DFT results

According to Vashishta (force field), O2Si (P6_322, No. 182) (-2.4% axial strain along [11-20] at fixed cross-section) (remark: doubtful: the cells may differ in a second way, such as a distortion that only some of them made, so their differences needn't come from the stated change) has a ΔE vs. the undeformed cell of 0.652 meV per atom and a σ (uniaxial, tension positive) of -1.068 GPa. At the r2SCAN+rVV10 level, Co2MnPdPt2 (P4mm, No. 99) (remark: doubtful) shows an E_f of -0.16 eV per atom. At the DFT-PBEsol level, AlFe3 (I4/mmm, No. 139) (ferromagnetic configuration) shows an a of 3.987 Å, a lattice constant c of 11.40 Å, a density of 7.128 g/cm³ and an average nearest-neighbour interatomic distance of 2.445 Å. Measurements on AlFe3 (Fm-3m) find a density of 6.7 g/cm³. According to HSE12s, Ba2TiGeO6 (P4/mmm) has a computed band gap E_g of 3.90 eV.